Computed values

With r2SCAN, we obtain for Cl bound to a monovacancy in titanium (space group P6₃/mmc) (equilibrium vacancies, 1 bar HCl + 1 bar H₂, compound formation excluded) (remark: not checked against measurements) a common logarithm of the equilibrium Cl-to-host atom ratio in solid solution at 100 °C of -24.6, a common logarithm of the equilibrium Cl-to-host atom ratio in solid solution at 400 °C of -15.5 and a common logarithm of the equilibrium Cl-to-host atom ratio in solid solution at 800 °C of -11.2.
With r2SCAN+rVV10 on rescaled r2SCAN geometries, we obtain for interstitial Cl in Ni3Si (space group Pm-3m) (under 1 bar each of HCl and H2, if no compound forms) (remark: not checked against measurements; the small cell strains the interstitial, raising its energy) a common logarithm of the equilibrium Cl-to-host atom ratio in solid solution at 100 °C of -106.0, a common logarithm of the equilibrium Cl-to-host atom ratio in solid solution at 400 °C of -60.7 and a common logarithm of the equilibrium Cl-to-host atom ratio in solid solution at 800 °C of -39.5.
With RPBE on rescaled r2SCAN geometries, we obtain for the chlorine interstitial in iridium(IV) oxide (space group P4₂/mnm) (Cl_O plus the kicked-out O atom, p_Cl₂ = 1 bar, competing compounds not considered) (remark: not checked against measurements) a common logarithm of the equilibrium Cl-to-host atom ratio in solid solution at 100 °C of -88.7, a common logarithm of the equilibrium Cl-to-host atom ratio in solid solution at 400 °C of -51.0 and a common logarithm of the equilibrium Cl-to-host atom ratio in solid solution at 800 °C of -33.5.
Calculations on the chlorine interstitial in pentatitanium trisilicide (space group P6₃/mcm) (p(HCl) = p(H₂) = 1 bar, assuming no compound formation) with RPBE on rescaled r2SCAN geometries (remark: not checked against measurements) yield a common logarithm of the equilibrium Cl-to-host atom ratio in solid solution at 100 °C of -4.5, a common logarithm of the equilibrium Cl-to-host atom ratio in solid solution at 400 °C of -5.2 and a common logarithm of the equilibrium Cl-to-host atom ratio in solid solution at 800 °C of -5.5.